First-principles data

At the DFT (r2SCAN) level, a v_La⁰ center (next to 2 Bi and 4 Sb) in Bi1 La4 Sb3 (Pm3̄m, cubic) (periodic cell with 32 atoms) shows a mean outward shift of the defect site's first shell of neighbours of 0.029 Å and a largest shift of a host atom of 0.059 Å.